Calculated properties

At the r2SCAN level, a (10-11)-oriented HfSr4O6 surface in R-3c, no. 167 (outermost layer O, subsurface 2 Sr, from the bulk band edges) shows an electron affinity χ of -0.51 eV. At the HSE06 level, a (110)-oriented ordered In0.75Al0.25P surface in P-43m, no. 215 (outermost layer InAlP2, subsurface P, from the bulk band edges) shows an electron affinity χ of 3.84 eV. According to r2SCAN+rVV10, a (010)-oriented CdTmCsTe3 surface in Cmcm, no. 63 (outermost layer a half-occupied layer of Cs, subsurface 2 Te, from the bulk band edges) (remark: 4f levels left out) has an electron affinity χ of 0.91 eV. According to r2SCAN with HSE06 band edges, Cu on Hf's site in Cu2HfTe2S in C2/m (remark: further charges may be stable) has a number of singly occupied orbitals in the -1 charge state of 0.00 and a number of singly occupied orbitals in the -2 charge state of 1. According to r2SCAN+rVV10 with HSE06 band edges, Sb on Ge's site in MgGeSb2 in I-42d (in the growth that favours it most) has an E_form at the VBM (q = +1) of 0.10 eV, an E_form at the VBM (q = 0) of 0.88 eV and an E_form at the VBM (q = -1) of 1.71 eV. According to r2SCAN+rVV10 with HSE06 band edges, the Li_Cd defect in Zn2CdMgSe4 in I-42m, no. 121 (in the growth that favours it most) (remark: further charges may be stable) has a midgap formation energy of 0.18 eV. At the r2SCAN level, a (10-11)-oriented NiAs-type IrSb surface (outermost layer a half-occupied layer of Ir, subsurface Sb) shows a γ_surf of 1.06 J/m2. At the HSE06 level, the (010) face of yttrium vanadate (YVO4) in Cmcm, no. 63 (outermost layer a half-occupied layer of Y, subsurface 2 O, from the bulk band edges) shows an E_vac − E_VBM of 7.91 eV. According to r2SCAN with HSE06 band edges, the Ba_Rb defect in TmRbO2 in R-3m, no. 166 (remark: further charges may be stable) has a number of singly occupied orbitals in the +1 charge state of 0.00 and a number of singly occupied orbitals in the 0 charge state of 1. According to r2SCAN, the (010) face of strontium pyrotantalate (Sr2Ta2O7) in Cmc21, no. 36 (outermost layer Sr, subsurface O) has a Sr surface-atom displacement along the outward normal, referenced to the slab center of -0.65 Å. According to r2SCAN, a neutral S vacancy in V6CS2 in C2/m (S-rich) has a formation energy without structural relaxation of 3.22 eV and a total magnetic moment change ΔM of 0.0 μ_B. At the r2SCAN+rVV10 level, a (100)-oriented SnP2O3Cl8 surface in P-1, no. 2 (outermost layer Cl, subsurface Cl and Cl, from the bulk band edges) shows an E_vac − E_VBM of 7.30 eV. According to r2SCAN with HSE06 band edges, the Vac_Ni defect in NiMgSrH4 in P213, no. 198 (remark: further charges may be stable) has a transition level ε(0/2−) measured from the VBM of 2.72 eV and a transition level ε(0/2−) measured down from the CBM of 0.08 eV. According to HSE06, the F_S defect in BeCu2SiS4 in I-42m, no. 121 has a transition level ε(+/−) measured from the VBM of 1.05 eV and a transition level ε(+/−) measured down from the CBM of 1.66 eV. At the r2SCAN with HSE06 band edges level, the Vac_P defect in AgPS in Pnma, no. 62 (in the growth that favours it most) shows an E_form at the VBM (q = +1) of 0.71 eV, an E_form at the VBM (q = 0) of 1.19 eV and an E_form at the VBM (q = -1) of 1.91 eV. According to r2SCAN with HSE06 band edges, the C_O defect in rhombohedral barium titanium oxide has a transition level ε(−/2−) measured from the VBM of 2.69 eV and a transition level ε(−/2−) measured down from the CBM of 1.27 eV.